Computed values

formula  symmetry  case  functional  remark  formation energy [eV]
La3Zn2Ga  Cmmm  neutral Ga vacancy, 24-atom cell, from the pure elements  DFT-HSE06  doubtful: it includes the strain energy of another functional's geometry  1.55